First-principles data

compound & space group & system & theory & result \\
\hline
Mn2TiO6 & P42/mnm & - & r2SCAN & shear modulus μ 122 GPa; elastic modulus 315 GPa \\
Lu4GaTe3 & Cmmm & - & PBEsol & average volume per atom 25.9 Å^3/atom \\
Ru2TeS3 & P21 & - & r²SCAN+rVV10 & E_form -0.54 eV per atom \\
LuPuO4 & R-3m & - & r2SCAN & B0 202 GPa \\
MoRu7(0001) & P-6m2 & - & RPA, on RPBE's structures & ΔE_H* (RPA) -0.72 eV; RPA adsorption energy of CO -1.62 eV; ΔE_H* − ΔE_CO* at the RPA level 0.91 eV \\
ScGe2VSe6 & Fdd2 & - & r²SCAN+rVV10 & magnetic moment 0.00 μB/atom \\
MnPd4In & Cmcm & - & r2SCAN & shear modulus μ 52 GPa; elastic modulus 139 GPa \\
BaSrBiScO6 & R3 & - & r2SCAN & calculated minimum vertical gap between the valence and conduction bands 2.54 eV \\
NaPaO3 & P4/nmm & - & r²SCAN+rVV10 & B0 124 GPa \\
(H3O)3Cd3(HCl)3I6ClF2 & Cm & - & r²SCAN+rVV10 & average volume per atom 19.5 Å^3/atom \\
PbSn32S7F48 & R3 & - & HSE06 & calculated band gap with SOC 1.10 eV \\
ordered AgTa0.5Nb0.5O3 & C2/m & - & r2SCAN & B0 69 GPa \\
LiMg2AlV4O8 & I4/mmm & neutral vanadium vacancy defect (Va_V), V-rich & r²SCAN+U & formation energy E_f 0.47 eV \\
Mn2FeOs2Ir & Pmma & - & r2SCAN & average volume per atom 13.3 Å^3/atom \\
TiTa3S6(001) & Cmcm & - & r²SCAN+rVV10 & E_vac − EF 3.06 eV \\
SrSi4O9 & P-6c2 & - & r2SCAN & mass density 3.43 g/cc; ΔE vs. competing phases 33 meV/atom; crystal binding energy relative to isolated atoms 6.34 eV per atom \\